Simulation summary

InRh6V (P4/mmm) by DFT-r2SCAN => E_form -0.3 eV/atom
AsS2 (P63/mmc) by r2SCAN+D3(BJ) (remark: doubtful: it relaxed to a cell whose proportions differ from the given one's by over 8%) => E_form 0.3 eV/atom
calcite-type manganese(II) carbonate, +2% strain along the [0001] axis, no transverse cell relaxation by mBJ => magnetic moment per atom 0.0 μB per atom
CrGeO3 (Pmma), magnetic ordering: ferromagnetic by r2SCAN+rVV10 => atomic volume 12 Å^3/atom
C6H4F4Cl2N2 (P-1) by DD-r2SCANH => theoretical direct band gap 7.400 eV
rhombohedral graphite (carbon), uniaxial [1-100] strain of -1.2% by rev-vdW-DF2 (remark: doubtful: the cells may differ in a second way, such as a distortion that only some of them made, so their differences needn't come from the stated change) => E_strain 4.113 meV atom⁻¹, uniaxial stress (tension positive) -12.13 GPa
SnS2 (tin(IV) sulfide) (P-6m2) by r2SCAN+D3(BJ) => atomic volume 24 Å^3/atom
Ni5CoO8 (F-43m) by DFT-PBEsol (remark: doubtful) => theoretical electronic band gap 0.0 eV